DFT results

- Ca₂GaGeN (space group P2₁/m, monoclinic): DFT-r2SCAN occupation n_4s per Ga atom 1.0, gallium 4s band centre (filled states only, valence band top at zero) -7.67 eV, occupation n_4p per Ga atom 1.9, gallium 4p band centre (filled states only, valence band top at zero) -4.10 eV, occupation n_4s per Ge atom 1.4, germanium 4s band centre (filled states only, valence band top at zero) -8.42 eV
- Fe₂P₂O₇ (space group C2/m, monoclinic): r²SCAN+U heat of formation -2.15 eV atom⁻¹